DFT results

When the reaction Ru(chd)(CO)3 → Ru(chd)(CO)2* + CO (Ru(chd)(CO)3 = tricarbonyl(1,3-cyclohexadiene)ruthenium) at a full inhibitor layer of (dimethylamino)trimethylsilane (bound by SiMe3(NMe2) + H* → SiC3H9* + C2H7N; 0.7 per nm²) on methyl-terminated amorphous SiO2 with residual OH (2.8 Si-CH3 and 1.4 OH per nm²), a model of SiOCH (1.45 nm² cell) is calculated with r2SCAN+rVV10 (remark: not checked against measurements; one patch of a glass that a learned potential made; the slab may have a lower form), the ETS relative to the separated reactants is 1.06 eV, the activation barrier relative to the adsorbed state is 1.71 eV and the TS energy on the inhibited surface relative to that on the uninhibited surface, each at its best site is 0.14 eV.

We ran optB88-vdW//r2SCAN+rVV10 on the reaction [C5H6O2]H* + HfCp(NMe2)3 → [C5H6O2]Hf(C5H5)(NMe2)2* + HNMe2 (HfCp(NMe2)3 = (cyclopentadienyl)tris(dimethylamido)hafnium) at a full inhibitor layer of acetylacetone (enol) (bound by Hacac → C5H7O2* + ½ H2; 2.5 per nm²) on clean Ru(0001) surface (1.57 nm² cell) (remark: not checked against measurements) and found that its ETS relative to the separated reactants is -0.31 eV, its activation barrier relative to the adsorbed state is 0.90 eV, its final-state energy with products adsorbed, relative to reactants at infinite separation is -1.24 eV and its overall reaction energy, separated reactants to separated products is -0.74 eV.